Simulation summary

| crystal | symmetry | method | remark | formation energy [eV per atom] | experiment |
|---|---|---|---|---|---|
| HfSn₃Zr₄N₂ (hafnium tin zirconium nitride) | Fmmm | MS-B86bl | - | -0.39 | - |
| TiGaSi (titanium gallium silicide) | Cmcm | r2SCAN+SOC | - | -0.52 | - |
| In₂AlP₂Sb | P3̄m1 | DFT-r2SCAN | - | -0.13 | - |
| MgCuP | P63mc | DFT (LDA) | - | -0.40 | - |
| LiNbIrGa | F-43m | DFT-PBEsol | - | -0.60 | - |
| YZnAsO | P4/nmm | DFT-HSE06 | doubtful: it includes the strain energy of another functional's geometry | -2.01 | - |
| Cu2Si | Fm-3m | DFT (LDA) | - | 0.04 | - |
| ordered Hf₀.₅Ti₀.₅N | I4₁/amd | DFT-PBEsol | - | -1.87 | - |
| CoNiCuAl₃ intermetallic | Amm2 | DFT-HSE06 | - | -0.25 | - |
| Sc₃GaN (scandium gallium nitride) | P6₃/mmc | r2SCAN+D3(BJ) | - | -1.21 | - |
| ScHf₃Zr₂ intermetallic | P6̄2m | r2SCAN+SOC | - | -0.02 | - |
| TiSi4C5 | I-4 | DFT-r2SCAN | - | -0.27 | - |
| ordered HgSe₀.₁₂₅Te₀.₈₇₅ | P4̄m2 | BLYP+D3(BJ) | - | -0.09 | - |
| Cu₄Zn₂Al intermetallic | I4/mmm | DFT-r2SCAN | - | -0.03 | - |
| ZrNb₃ intermetallic | Fm3̄m | MACE-MPA-0 (machine-learned potential) | - | 0.07 | - |
| ordered Mg₀.₈Zn₀.₂O | I4/mmm | SCAN+rVV10 | doubtful: it includes the strain energy of another functional's geometry | -2.81 | - |
| MnGa₂In₆ intermetallic | P6̄2m | DFT-r2SCAN | - | 0.05 | - |
| SrZnSi₃ (strontium zinc silicide) | I4mm | rev-vdW-DF2 | - | -0.19 | - |
| Mg2HgZn2O5 | R3m | BEEF-vdW | - | -1.68 | - |
| ZnCuSnSiAs4 | I-4 | DFT-HSE06 | - | -0.12 | - |
| zinc oxide (ZnO) | R3m | DFT (LDA) | doubtful: it includes the strain energy of another functional's geometry | -1.72 | ZnO (wurtzite, P63mc): formation enthalpy = -350.5 kJ/mol (298.15 K) |
| Mg₂CdZnO₄ (magnesium cadmium zinc oxide) | I4̄2m | DFT-HSE06 | - | -1.97 | - |
| LaNi₃ZnAl intermetallic | P2/m | DFT-r2SCAN | - | -0.41 | - |
| stannite Cu₂HgGeTe₄ | - | DFT-PBEsol | - | -0.08 | - |